the reaction CH3N(CH)CH* → CH3NCH* + CH* on Mo(110)
functional: harmonic transition-state theory on r2SCAN+rVV10//rev-vdW-DF2
remark: the same calculation in rev-vdW-DF2 missed its lab check on barriers
log10 of the forward rate constant in s⁻¹ at 200 °C: 7.1
log10 of the forward rate constant in s⁻¹ at 300 °C: 8.3
log10 of the forward rate constant in s⁻¹ at 400 °C: 9.1
lg(k_rev/s⁻¹) at 300 °C, site-normalised, unit coverages: -8.7

breakdown of CHCCHCC already adsorbed on ruthenium (0001) into CCHCC* and CH*
functional: harmonic transition-state theory on rev-vdW-DF2
remark: this method missed its lab check on barriers
log10 of the forward rate constant in s⁻¹ at 200 °C: 0.9
log10 of the forward rate constant in s⁻¹ at 300 °C: 3.1
log10 of the forward rate constant in s⁻¹ at 400 °C: 4.7
lg(k_rev/s⁻¹) at 300 °C, site-normalised, unit coverages: 3.0